Calculated properties

PBEsol gives ordered Sc0.6In0.4N (Immm) (remark: doubtful) a conduction-band effective mass of 0.46 m₀.
PBE gives Pd2PtNi12 (C2/m) a density ρ of 10.24 g/cc, a mean nearest-neighbour distance of 2.493 Å, an a-axis length of 4.492 Å, a unit-cell edge length b of 7.786 Å, a cell parameter along the c axis of 10.42 Å and a cell angle beta (conventional cell) of 98.24 degrees.
PET-MAD-S 1.6 (machine-learned potential) gives Na8Tl2Cl3F5Br2 (Pm) (remark: doubtful: the cell and its end members may not have kept one structure) a Na4TlCl4Br–Na4TlF4Br mixing energy (R-3m endmembers as reference) of 27.26 meV atom⁻¹.
LDA predicts that Ti-site Mn (Mn_Ti) in TiVSi4 (C2) (substitution level 1/6) (remark: doubtful: it includes the strain energy of another functional's geometry) has a substitution energy E_sub of 1.8 eV.
LDA predicts that HfO2 (P42/nmc) has a formation energy from the elements of -3.8 eV per atom. As measured, HfO2 (monoclinic, P21/c) has a formation enthalpy of -1144.7 kJ/mol (298 K).
PBE0 gives Ge4N4OS (Cm) a calculated widest gap in the density of states around EF of 4.878 eV and a calculated E_LUMO − E_HOMO of 4.878 eV.
PBEsol predicts that α-Si3N4 (P31c) has an a-axis length of 7.795 Å and a cell parameter along the c axis of 5.650 Å. As measured, it has a = 7.76, c = 5.64 Å (α, powder, X-ray and electron diffraction).
HSE06 predicts that the (11-20) surface of Pb4SnTe5 (R-3m) (9.1 Å film) has a calculated band gap Eg of 1.2 eV. In experiments on Pb0.8Sn0.2Te (alloy, Fm-3m), the band gap is 0.21 eV (300 K, p-type, electrolyte contact, near-surface region, capacitance-voltage extrapolation).
vdW-DF-C09 predicts that ordered Bi2Se1.5S1.5 (P2/m) has an average volume per atom of 27 Å³/atom.
LDA predicts that a neutral H interstitial defect (H_i) in ordered Hf0.6Zr0.4Se2 (P-3m1) (periodic cell with 45 atoms) (remark: doubtful) has a cell spin magnetic moment of 0.001 μB and a largest atomic spin magnetic moment of 0.000 μB.
PET-OMat-S (machine-learned potential) gives Fe2Co (Fmmm) an average volume per atom of 11 Å³/atom.
RPBE predicts that a two-dimensional structure of Sn2ZrPtS8 has an ionization potential (IP) of 6.4 eV.
PBE predicts that the (100) surface of TiSi (Cmmm) (3.6 Å film) has a work function φ of 3.7 eV.
MACE-MPA-0 (machine-learned potential) gives a neutral Al antisite on the N site (AlN) in wurtzite AlN (Al-rich limit, 36-atom supercell) a formation energy of 7.6 eV.
LDA gives AlIn2GaN4 (P-42m) a θD from elastic constants of 509.0 K.
PBEsol gives ordered AlAs0.2Sb0.8 (R3m) a formation energy from the elements of -0.2 eV per atom.
PET-OMat-S (machine-learned potential) gives the (110) surface of BaCa (Pm-3m) (16.4 Å film) a γ_surf of 0.2 J/m^2.
r²SCAN gives a (11-20)-oriented NaCrSe2 surface (R-3m) (7.3 Å thick film) a conduction band minimum below the vacuum level of 4.2 eV.
PBEsol gives a (11-20)-oriented ordered Cd0.5Zn0.5S surface (P3m1) (5.9 Å thick film) a γ_surf of 0.4 J/m^2.
PBEsol predicts that the (100) surface of LiBeAs (P4/nmm) (3.7 Å film) has a γ_surf of 0.7 J/m^2.
r²SCAN predicts that a (100)-oriented CoAuSi2 surface (Pmn21) (7.0 Å thick film) has a work function φ of 4.8 eV.
PBEsol predicts that a neutral Se vacancy (site 1 of 3) in a sheet of HfSSe (27-atom cell, from the pure elements) (remark: doubtful) has a formation energy of 3.0 eV.
PBE+D3(BJ) gives a two-dimensional structure of Janus SnSSe (P3m1) (1-layer-thick film) a formation energy from the elements of -0.3 eV per atom.
PBE gives a (001)-oriented MnP-type NiSi surface (8.3 Å thick film) a N(E) within ~0.2 eV of EF of 0.478 states/eV per atom.
PBE gives TiMoIr3Co3 (Pm) a N(E) within ~0.4 eV of EF of 0.866 states/eV per atom.
PBEsol gives FeAg3 (Pm-3m) (remark: not the ground state) a density ρ of 10.02 g/cc, a mean nearest-neighbour distance of 2.812 Å, an a-axis length of 3.977 Å, an average distance from Ag to its 12 nearest neighbors of 2.812 Å and an average distance from Fe to its 12 nearest neighbors of 2.812 Å.
HSE06 predicts that a (11-20)-oriented Cd2HgSeTe2 surface (P3m1) (6.8 Å thick film) has an ionization potential (IP) of 5.8 eV.
PBEsol predicts that a (11-20)-oriented Cd2NF surface (R-3m) (5.2 Å thick film) has a N(E) within ~0.2 eV of EF of 0.482 states/eV per atom.
r2SCAN+rVV10 gives a neutral vacant Bi site (VBi) (5-fold site) in β-BiI (Bi-rich limit, 24-atom supercell) (remark: doubtful: it includes the strain energy of another functional's geometry) a formation energy of 1.2 eV.
PBE gives a (100)-oriented BaTe3 surface (P-421m) (15.8 Å thick film) an ionization potential (IP) of 4.2 eV.
PBEsol predicts that the (010) surface of SnS (Pnma) (4.0 Å film) has an ionization potential (IP) of 5.2 eV. Measurements on SnS (Pnma) find an ionisation energy of 4.71 eV (single crystal, 300 K, XPS).
PBE predicts that the (11-20) surface of wurtzite AlAs (P63mc) (4.0 Å film) has a mean nearest-neighbour distance of 2.419 Å, a vertical distance between the film's topmost and bottommost nuclei of 2.451 Å and a shortest nearest-neighbor distance of 2.419 Å.